Computed values

C8H6Cl2O2 [P-1] by r²SCAN+rVV10 => elastic stiffness constant C<sub>24</sub> -0.5 GPa, elastic stiffness constant C<sub>25</sub> 0.2 GPa, elastic stiffness constant C<sub>26</sub> 0.4 GPa, elastic stiffness constant C<sub>34</sub> 3.0 GPa, elastic stiffness constant C<sub>35</sub> -5.7 GPa, elastic stiffness constant C<sub>36</sub> 0.1 GPa
orthorhombic BrGdO<sub>3</sub>Te [Pnma, orthorhombic] by hybrid DFT (HSE06) => calculated band gap 5.0 eV